Computed values

W-doped InGaZnO₄ (R3m, 25% of Ga sites substituted, 3.1×10²¹ cm⁻³), crystal with Ga and Zn in separate layers, periodic array of neutral dopants, at the undoped r2SCAN lattice, site symmetry m, no spin-orbit coupling by TASK on r²SCAN geometries (remark: not checked against measurements; another form is close in energy, and other methods may prefer it; dopant states pin the Fermi level, so the carrier count is an estimate) → mean energy of the third-lowest majority-spin W d level in the conduction band (above the valence band edge) 4.10 eV, bottom of the third-lowest majority-spin W d level in the conduction band (above the valence band edge) 3.60 eV, top of the third-lowest majority-spin W d level in the conduction band (above the valence band edge) 4.42 eV, filling of the third-lowest majority-spin W d level in the conduction band 0.0 %, share on W of the third-lowest majority-spin W d level in the conduction band 62 %